## monoclinic lanthanum diphosphide (LaP2) (Cc)
r2SCAN meta-GGA results
mean Bader basin volume V_Bader of La: 21.3 Å³
mean Bader basin volume V_Bader of P: 24.2 Å³

## C19H12O2S (P-1)
r²SCAN+rVV10 results
mean Bader basin volume V_Bader of C: 10.1 Å³
mean Bader basin volume V_Bader of H: 6.3 Å³
mean Bader basin volume V_Bader of O: 17.9 Å³
mean Bader basin volume V_Bader of S: 23.5 Å³

## orthorhombic K2LiCdBr5 (Cmc2_1)
r²SCAN+rVV10 results
mean Bader basin volume V_Bader of K: 21.3 Å³
mean Bader basin volume V_Bader of Li: 3.8 Å³
mean Bader basin volume V_Bader of Cd: 17.4 Å³
mean Bader basin volume V_Bader of Br: 39.7 Å³

## monoclinic Y4IrInGe4 (C2/m)
r2SCAN meta-GGA results
mean Bader basin volume V_Bader of Y: 16.3 Å³
mean Bader basin volume V_Bader of Ir: 24.0 Å³
mean Bader basin volume V_Bader of In: 27.8 Å³
mean Bader basin volume V_Bader of Ge: 24.4 Å³

## tetragonal Li2SrCeF8 (I-4)
r2SCAN meta-GGA results
mean Bader basin volume V_Bader of Li: 3.2 Å³
mean Bader basin volume V_Bader of Sr: 15.8 Å³
mean Bader basin volume V_Bader of Ce: 14.4 Å³
mean Bader basin volume V_Bader of F: 15.1 Å³

## orthorhombic Co2NiAl9 (Immm)
r2SCAN meta-GGA results
mean Bader basin volume V_Bader of Co: 29.2 Å³
mean Bader basin volume V_Bader of Ni: 31.4 Å³
mean Bader basin volume V_Bader of Al: 9.0 Å³

## tetragonal Sr2MnPt4Si3 (P-4m2)
r2SCAN meta-GGA results
mean Bader basin volume V_Bader of Sr: 16.8 Å³
mean Bader basin volume V_Bader of Mn: 12.5 Å³
mean Bader basin volume V_Bader of Pt: 24.8 Å³
mean Bader basin volume V_Bader of Si: 13.8 Å³

## hexagonal CaYPd4Sn2 (P-6m2)
r2SCAN meta-GGA results
mean Bader basin volume V_Bader of Ca: 13.4 Å³
mean Bader basin volume V_Bader of Y: 15.1 Å³
mean Bader basin volume V_Bader of Pd: 22.2 Å³
mean Bader basin volume V_Bader of Sn: 23.1 Å³

## cubic Nb6InAl (Pm-3)
r2SCAN meta-GGA results
mean Bader basin volume V_Bader of Nb: 18.1 Å³
mean Bader basin volume V_Bader of In: 20.8 Å³
mean Bader basin volume V_Bader of Al: 14.8 Å³

## monoclinic C11H12O3 (C2)
r²SCAN+rVV10 results
mean Bader basin volume V_Bader of C: 9.0 Å³
mean Bader basin volume V_Bader of H: 5.9 Å³
mean Bader basin volume V_Bader of O: 16.2 Å³

## monoclinic CaYV2O6 (Pc)
r²SCAN+U results
mean Bader basin volume V_Bader of Ca: 11.0 Å³
mean Bader basin volume V_Bader of Y: 12.1 Å³
mean Bader basin volume V_Bader of V: 7.2 Å³
mean Bader basin volume V_Bader of O: 12.1 Å³

## monoclinic ScIn2I5 (Cm)
r²SCAN+rVV10 results
mean Bader basin volume V_Bader of Sc: 12.1 Å³
mean Bader basin volume V_Bader of In: 35.1 Å³
mean Bader basin volume V_Bader of I: 49.4 Å³

## cubic Cs2TlF6 (Fm-3m)
r2SCAN meta-GGA results
mean Bader basin volume V_Bader of Cs: 35.3 Å³
mean Bader basin volume V_Bader of Tl: 13.7 Å³
mean Bader basin volume V_Bader of F: 17.4 Å³

## NaTl-type LiIn
r2SCAN meta-GGA results
mean Bader basin volume V_Bader of Li: 4.1 Å³
mean Bader basin volume V_Bader of In: 35.6 Å³

## MnPd8Ge2 (Cm)
r2SCAN meta-GGA results
mean Bader basin volume V_Bader of Mn: 11.6 Å³
mean Bader basin volume V_Bader of Pd: 16.4 Å³
mean Bader basin volume V_Bader of Ge: 12.7 Å³

## monoclinic Zn2Si2As3P (C2)
r2SCAN meta-GGA results
mean Bader basin volume V_Bader of Zn: 15.2 Å³
mean Bader basin volume V_Bader of Si: 12.2 Å³
mean Bader basin volume V_Bader of As: 28.1 Å³
mean Bader basin volume V_Bader of P: 27.1 Å³

## rhombohedral Sc2Pd4CuSn (R-3m)
r2SCAN meta-GGA results
mean Bader basin volume V_Bader of Sc: 10.1 Å³
mean Bader basin volume V_Bader of Pd: 19.6 Å³
mean Bader basin volume V_Bader of Cu: 13.6 Å³
mean Bader basin volume V_Bader of Sn: 18.8 Å³

## trigonal Bi4GeTe6S (P-3m1)
r²SCAN+rVV10 results
mean Bader basin volume V_Bader of Bi: 26.3 Å³
mean Bader basin volume V_Bader of Ge: 20.2 Å³
mean Bader basin volume V_Bader of Te: 39.0 Å³
mean Bader basin volume V_Bader of S: 27.1 Å³

## orthorhombic Mo2IrB2 (Immm)
r2SCAN meta-GGA results
mean Bader basin volume V_Bader of Mo: 12.5 Å³
mean Bader basin volume V_Bader of Ir: 16.1 Å³
mean Bader basin volume V_Bader of B: 7.6 Å³

## cubic Zr6Cu7Zn16 (Fm-3m)
r2SCAN meta-GGA results
mean Bader basin volume V_Bader of Zr: 16.5 Å³
mean Bader basin volume V_Bader of Cu: 14.3 Å³
mean Bader basin volume V_Bader of Zn: 14.5 Å³

## hexagonal SrCa2Ag6 (P6/mmm)
r2SCAN meta-GGA results
mean Bader basin volume V_Bader of Sr: 19.4 Å³
mean Bader basin volume V_Bader of Ca: 15.3 Å³
mean Bader basin volume V_Bader of Ag: 28.3 Å³

## tetragonal Rh2PdSi2 (P4/mbm)
r2SCAN meta-GGA results
mean Bader basin volume V_Bader of Rh: 15.6 Å³
mean Bader basin volume V_Bader of Pd: 15.7 Å³
mean Bader basin volume V_Bader of Si: 9.9 Å³

## orthorhombic Sc2PdCuAl4 (Amm2)
r2SCAN meta-GGA results
mean Bader basin volume V_Bader of Sc: 11.8 Å³
mean Bader basin volume V_Bader of Pd: 31.3 Å³
mean Bader basin volume V_Bader of Cu: 25.1 Å³
mean Bader basin volume V_Bader of Al: 13.5 Å³

## hexagonal Mn2NiN (P6_3/mmc)
r2SCAN meta-GGA results
mean Bader basin volume V_Bader of Mn: 9.7 Å³
mean Bader basin volume V_Bader of Ni: 14.3 Å³
mean Bader basin volume V_Bader of N: 9.5 Å³

## Ti2FeNiBi2 (I-42d)
r2SCAN meta-GGA results
mean Bader basin volume V_Bader of Ti: 12.0 Å³
mean Bader basin volume V_Bader of Fe: 16.1 Å³
mean Bader basin volume V_Bader of Ni: 16.3 Å³
mean Bader basin volume V_Bader of Bi: 27.2 Å³

## tetragonal ErRh2B2C (I4/mmm)
r2SCAN meta-GGA results
mean Bader basin volume V_Bader of Er: 14.4 Å³
mean Bader basin volume V_Bader of Rh: 16.2 Å³
mean Bader basin volume V_Bader of B: 5.3 Å³
mean Bader basin volume V_Bader of C: 15.1 Å³

## triclinic CsHg2TiI8 (P-1)
r²SCAN+U+rVV10 results
mean Bader basin volume V_Bader of Cs: 41.6 Å³
mean Bader basin volume V_Bader of Hg: 26.8 Å³
mean Bader basin volume V_Bader of Ti: 11.7 Å³
mean Bader basin volume V_Bader of I: 48.1 Å³

## AuPSe4 (P-1)
r²SCAN+rVV10 results
mean Bader basin volume V_Bader of Au: 25.8 Å³
mean Bader basin volume V_Bader of P: 15.2 Å³
mean Bader basin volume V_Bader of Se: 31.9 Å³

## HfNb2Si2 (P4/mbm)
r2SCAN meta-GGA results
mean Bader basin volume V_Bader of Hf: 14.9 Å³
mean Bader basin volume V_Bader of Nb: 15.9 Å³
mean Bader basin volume V_Bader of Si: 17.7 Å³

## monoclinic CsK2Tl3F6 (C2/m)
r2SCAN meta-GGA results
mean Bader basin volume V_Bader of Cs: 33.8 Å³
mean Bader basin volume V_Bader of K: 19.5 Å³
mean Bader basin volume V_Bader of Tl: 29.7 Å³
mean Bader basin volume V_Bader of F: 16.7 Å³

## monoclinic MnPd4Bi (C2/m)
r2SCAN meta-GGA results
mean Bader basin volume V_Bader of Mn: 11.8 Å³
mean Bader basin volume V_Bader of Pd: 17.1 Å³
mean Bader basin volume V_Bader of Bi: 19.0 Å³

## orthorhombic Y3In3Al2 (Cmcm)
r2SCAN meta-GGA results
mean Bader basin volume V_Bader of Y: 18.3 Å³
mean Bader basin volume V_Bader of In: 32.6 Å³
mean Bader basin volume V_Bader of Al: 21.6 Å³